We ran GGA-PBEsol on the (110) face of Ti-Nb compound TiNb in P4/nmm (9.2 Å slab) and found that its WF is 4.6 eV.

When the (11-20) surface of Mo2CoNiSi2 in R3m (5.8 Å film) is calculated with LDA (remark: doubtful), the WF is 4.9 eV.

We ran rev-vdW-DF2 on the (010) surface of TaNbMo2 in Cmm2 (4.6 Å film) and found that its WF is 4.8 eV.

When the (100) face of strontium palladium arsenide Sr<sub>2</sub>Pd<sub>4</sub>As<sub>3</sub> in I-4m2 (8.5 Å slab) is calculated with GGA-PBEsol, the WF is 3.9 eV.

When the (110) face of hafnium titanium nitride HfTi<sub>4</sub>N<sub>5</sub> in I4/mmm (4.3 Å slab) is calculated with HSE, the WF is 2.4 eV.

When the (100) face of Ni-Al compound Ni<sub>5</sub>Al<sub>3</sub> in Pbam (9.9 Å slab) is calculated with BLYP, the WF is 3.8 eV.

When the (100) face of Co-Pt-Ni compound Co<sub>3</sub>Pt<sub>3</sub>Ni<sub>2</sub> in Immm (3.6 Å slab) is calculated with GGA-PBEsol, the WF is 5.2 eV.

When the (10-10) face of Ti-Zn-Al compound Ti<sub>2</sub>ZnAl<sub>3</sub> in P6<sub>3</sub>/mmc (8.9 Å slab) is calculated with r2SCAN+rVV10, the WF is 4.3 eV.

When the (110) face of Zr-Ag-In compound Zr<sub>2</sub>AgIn in P4/mmm (4.4 Å slab) is calculated with r²SCAN, the WF is 3.9 eV.

When the (100) surface of VWRu in P4/nmm (6.1 Å film) is calculated with GGA-PBEsol, the WF is 4.2 eV.

We ran r2SCAN+rVV10 on the (10-10) face of Ni-Au-Cu-Sn compound Ni<sub>3</sub>Au<sub>2</sub>CuSn<sub>6</sub> in P-31m (12.2 Å slab) and found that its WF is 4.7 eV.

We ran r2SCAN+rVV10 on an atomically thin sheet of niobium cobalt telluride NbCo<sub>2</sub>Te<sub>3</sub> in P2<sub>1</sub>/m (1 ML) and found that its WF is 4.6 eV.

We ran r²SCAN on the (11-20) face of Ir-Cu-Al compound Ir<sub>2</sub>Cu<sub>3</sub>Al<sub>3</sub> in P3m1 (10.4 Å slab) and found that its WF is 4.7 eV.

We ran r²SCAN on the (100) face of Ba-Ca-Mg compound Ba<sub>6</sub>CaMg in I4/mmm (6.4 Å slab) and found that its WF is 2.3 eV.

When the (001) face of Ti-Ta-Mo compound Ti<sub>2</sub>TaMo<sub>6</sub> in C2/m (8.2 Å slab) is calculated with r²SCAN, the WF is 3.7 eV.

When the (10-11) face of Mg-Zr compound MgZr<sub>2</sub> in C2/m (5.5 Å slab) is calculated with MGGAC, the WF is 3.5 eV.

We ran optB88-vdW on the (100) face of Ir-Pt compound Ir<sub>2</sub>Pt in I4/mmm (6.8 Å slab) and found that its WF is 5.3 eV.

We ran HSE on the (11-20) face of Mg-Pt-In-Al compound Mg<sub>4</sub>Pt<sub>2</sub>InAl in P-6m2 (4.5 Å slab) and found that its WF is 3.8 eV.

We ran r²SCAN on the (100) face of cadmium tin zinc telluride CdSnZn<sub>2</sub>Te<sub>4</sub> in C2/m (13.7 Å slab) and found that its WF is 4.6 eV.

When the (110) surface of MgSc2Zn in P4mm (8.9 Å film) is calculated with HSEsol, the WF is 3.3 eV.

When the (10-10) face of tin arsenide SnAs in P6<sub>3</sub>/mmc (13.7 Å slab) is calculated with GGA-PBEsol, the WF is 4.8 eV.

We ran GGA-PBEsol on the (10-10) surface of BaSr2Ag6 in P6/mmm (7.1 Å film) (remark: doubtful) and found that its WF is 3.4 eV.

When the (10-10) surface of ZrOsAs in P-62m (11.3 Å film) is calculated with GGA-PBEsol, the WF is 3.8 eV.

When the (010) face of Ca-Ni-Sn compound Ca<sub>3</sub>Ni<sub>2</sub>Sn<sub>4</sub> in C2/m (9.1 Å slab) is calculated with BEEF-vdW, the WF is 4.0 eV.